Calculated properties

r2SCAN+rVV10 gives InAu2YSe5 [P-1] a density ρ of 6.64 g/cc, an energy above the convex hull of competing phases of 34 meV per atom and an E_coh per atom of 3.93 eV atom⁻¹.

r2SCAN+rVV10 predicts that WZr2Se7 [P2_1/m] has a density ρ of 6.37 g/cc, an energy above the convex hull of competing phases of 98 meV per atom, an E_coh per atom of 4.98 eV atom⁻¹ and a N(EF) of 0.19 per eV per atom.